Relaxed structures from a DFT study of F on O's site next to N on O's site in ZrO2 (P21/c); on the O site with 4 Zr at a mean 2.21 Å and the O site with 3 Zr at a mean 2.09 Å

They can include metastable forms, forms that only their symmetry keeps from distorting, and reference structures, such as a clean host or a free molecule. Many lattices were held, and may come from another functional. Learned potentials proposed many of the starting structures, and made any amorphous part.

A supercell with the defect (1 F, 1 N, 94 O and 48 Zr atoms, charge -1, net moment 1 μB), relaxed in HSE06:
144
Lattice="-4.2917 -10.4497 -5.2508 4.2917 -10.4497 5.2508 -11.1685 5.2249 5.2802" pbc="T T T"
Zr -3.416 -10.259 -3.778
O -4.961 -9.123 -2.764
O -4.501 -11.806 -2.476
O -4.467 -6.587 -2.518
O -2.575 -4.301 -1.893
O -2.613 -14.787 -1.827
O -7.775 -9.565 -1.827
O -2.626 -9.566 -1.83
Zr -6.061 -10.671 -1.525
Zr -6.021 -5.443 -1.512
Zr -3.807 -13.295 -1.08
Zr -8.956 -8.058 -1.085
Zr -3.806 -8.071 -1.109
O -2.1 -17.392 -0.795
O -7.253 -12.162 -0.784
O -2.102 -12.168 -0.787
O -7.247 -6.959 -0.777
O -12.41 -6.939 -0.775
O -2.099 -6.945 -0.79
O -0.222 -19.557 -0.146
O -5.379 -14.411 -0.111
O -0.222 -14.393 -0.133
O -10.531 -9.175 -0.105
O -5.375 -9.192 -0.124
O -0.227 -9.188 -0.12
O -10.547 -3.958 -0.107
O -0.256 -3.986 -0.104
O -5.573 -3.934 -0.032
O -4.926 -11.725 0.138
O -10.078 -6.492 0.142
O -4.914 -6.526 0.136
O -3.05 -13.96 0.8
O -8.199 -8.739 0.805
O -3.044 -8.739 0.796
O -13.349 -3.516 0.804
O -8.253 -3.471 0.839
O -3.07 -3.503 0.753
Zr -1.332 -18.058 1.104
Zr -6.485 -12.839 1.114
Zr -1.335 -12.833 1.103
Zr -11.651 -7.613 1.117
Zr -6.489 -7.604 1.107
Zr -1.335 -7.619 1.104
Zr -11.638 -2.393 1.124
Zr -6.501 -2.38 1.135
Zr -1.287 -2.407 1.148
Zr 0.927 -15.446 1.516
Zr 0.91 -10.253 1.546
Zr -9.395 -10.226 1.539
Zr -4.245 -10.226 1.532
Zr -9.403 -4.998 1.548
Zr -4.244 -4.999 1.513
Zr 0.915 -5.014 1.522
Zr -4.247 0.213 1.531
Zr -4.236 -15.455 1.552
O -2.535 -16.579 1.843
O -2.55 -11.349 1.841
O -2.53 -6.123 1.839
O -2.539 -0.911 1.812
O -7.687 -11.35 1.85
O -12.844 -6.123 1.853
O -7.694 -6.115 1.852
O -7.707 -0.874 1.866
O -0.703 -14.362 2.476
O -5.816 -14.329 2.516
O -10.963 -9.11 2.521
O -5.809 -9.106 2.512
O -0.644 -9.115 2.509
O -10.968 -3.882 2.532
O -5.809 -3.878 2.548
O -0.64 -3.884 2.52
O -5.812 1.346 2.515
O -0.234 -11.823 2.743
O -5.355 -17.018 2.767
O -10.508 -11.797 2.764
O -5.359 -11.79 2.767
O -10.518 -6.569 2.768
O -5.358 -6.567 2.755
O -0.204 -6.572 2.759
O -10.515 -1.345 2.779
O -5.365 -1.337 2.767
O -8.629 -14.773 3.423
O -3.486 -14.768 3.432
O -8.628 -9.548 3.428
O -3.477 -9.546 3.424
O -8.638 -4.329 3.447
O -3.464 -4.313 3.411
O 1.668 -9.597 3.461
O -8.649 0.897 3.456
Zr -6.921 -15.898 3.745
Zr -6.912 -10.663 3.744
Zr -1.77 -10.682 3.735
Zr -1.77 -5.452 3.736
Zr -12.09 -5.442 3.745
Zr -6.916 -5.437 3.736
Zr -12.09 -0.214 3.744
Zr -6.948 -0.203 3.745
Zr -12.068 -10.67 3.755
Zr 0.316 -13.422 4.174
Zr -9.803 -13.264 4.178
Zr -4.674 -13.286 4.173
Zr -9.828 -8.054 4.166
Zr -4.674 -8.057 4.159
Zr 0.485 -8.069 4.163
Zr -9.84 -2.838 4.184
Zr -4.675 -2.829 4.16
Zr -9.887 2.45 4.209
F 2.087 -12.171 4.396
O -8.109 -12.154 4.479
O -2.978 -12.152 4.48
O -8.122 -6.925 4.482
O -2.965 -6.936 4.469
O -8.122 -1.725 4.491
O -6.24 -9.167 5.142
O -1.091 -9.179 5.135
O -6.239 -3.952 5.158
N -11.046 3.96 5.349
O -10.934 -11.697 5.389
O -5.796 -11.703 5.399
O -0.649 -11.714 5.383
O -10.932 -6.494 5.402
O -5.781 -6.486 5.369
O -0.633 -6.498 5.388
O -10.931 -1.288 5.415
O -5.79 -1.267 5.393
O -9.05 -8.739 6.037
O -3.902 -3.505 6.045
O -3.912 -8.723 6.058
O 1.237 -8.728 6.057
O -9.061 -3.527 6.088
O -9.072 1.715 6.078
Zr -7.348 -7.609 6.362
Zr -2.192 -7.62 6.364
Zr -7.353 -2.39 6.366
Zr -5.111 -10.209 6.819
Zr -5.086 -5.008 6.779
O -8.543 -11.352 7.092
O -3.379 -6.112 7.089
O -8.543 -0.899 7.11
O -8.554 -6.155 7.153
O -6.679 -9.08 7.784
O -6.667 -3.89 7.783
O -6.183 -6.547 7.966
Zr -7.69 -5.378 8.982
